Computed values

* TiGeSe6 [P-1], V substituting for Ti, 1 in 4: HSE06+D3(BJ) energy of substitution 1.15 eV
* SrCaNb₂O₆ [I4̄2m], (1 0 0) slab, d_slab = 5.6 Å: PBEsol+DMFT largest persistent d-electron local moment in the paramagnet 0.504 μ_B, largest equal-time local magnetic moment of any d shell 1.510 μ_B, quasiparticle mass enhancement 1/Z 1.568
* SrAgIn [P31m], Pd-on-Ag substitution (PdAg) (next to 3 In and 6 Sr), 1 in every 9 substituted: r2SCAN DOS near EF (about ±0.4 eV) 0.542 states/eV per atom
* CuCd2GaTe4 [I-42m]: r2SCAN volume 31.2 Å³/atom
* VGa3 [I4/mmm]: PBEsol bulk modulus K 130 GPa
* HfZrB₄ [P6/mmm], Ti-on-Zr substitution (TiZr), 1 in every 4 substituted: rev-vdW-DF2 DOS near EF (about ±0.4 eV) 0.105 states/eV per atom
* Y₂Se₂Te [Immm], (1 0 0) slab, d_slab = 8.4 Å: WC IP 4.69 eV
* SnGeTe₂ [Fdd2], (1 0 0) slab, d_slab = 19.4 Å: r2SCAN electron affinity χ 4.20 eV
* ZrTi₂N₃ [P3̄m1], Pb-on-Zr substitution (PbZr), 1 in every 8 substituted: PBEsol energy of substitution 7.80 eV
* MgLaCuZn [F4̄3m], (1 1 0) slab, d_slab = 4.9 Å: MS-PBEl work function φ 2.75 eV
* Zr₄SiC₂P [P6̄m2]: HSE12 DOS near EF (about ±0.2 eV) 0.261 states/eV per atom
* Ag₂PdSn [P6̄m2], (112̄0) slab, d_slab = 6.0 Å: PBEsol work function φ 4.40 eV
* NbV₄W₅ [P4/mmm], (1 1 0) slab, d_slab = 4.4 Å: vdW-DF2 DOS near EF (about ±0.2 eV) 1.450 states/eV per atom
* Ba2Cu3BiO6 [P4/mmm], neutral Cu vacancy (10-fold site), 48-atom cell, from the pure elements: TM (remark: doubtful: it includes the strain energy of another functional's geometry) formation enthalpy 1.59 eV
* Ti [C2/m], Ta substituting for Ti (site 1 of 2), 1 in 36: optB88-vdW DOS near EF (about ±0.4 eV) 1.473 states/eV per atom
* MnP-type RhSb, (0 0 1) slab, d_slab = 15.8 Å: vdW-DF3-opt1 (remark: doubtful: it includes the strain energy of another functional's geometry) γ_surf 1.19 J/m2
* Mo₂Ir₃Rh₃ [P6̄m2], Fe-on-Ir substitution (FeIr), 1 in every 9 substituted: PET-OMat-S (machine-learned potential) energy of substitution 0.50 eV
* MgSbTe₂Br [C2/m]: HSE06 volume 32.2 Å³/atom
* Al₄P₃As [Amm2], neutral missing P atom (VP) (site 1 of 4), supercell of 32 atoms: HSE06 (remark: doubtful: a hybrid seldom loses a moment, so this one has probably kept a false state from its start) calculated widest gap in the density of states around EF 1.446 eV, calculated highest occupied to lowest unoccupied eigenvalue gap 0.000 eV, M_tot per cell 0.000 μ_B, maximum site-projected spin moment 0.000 μ_B
* Cu₃AsS₄ [P4̄3m], Fe-on-Cu substitution (FeCu), 1 in every 12 substituted: LDA (remark: doubtful: it includes the strain energy of another functional's geometry) energy of substitution 0.17 eV
* Sc2BiO [P4/nmm]: PBEsol bulk modulus K 96 GPa
* SnSi4C [Cm], neutral C vacancy (next to 4 Si), 36-atom cell: optB88-vdW DOS near EF (about ±0.4 eV) 0.203 states/eV per atom
* Cs₂TlMnCl₆ [Fm3̄m], neutral missing Mn atom (VMn), 40-atom host supercell, chemical potentials taken from the elemental phases: PBEsol formation enthalpy 3.30 eV
* Ta3NbS8 [R3m]: optPBE-vdW formation energy -1.20 eV per atom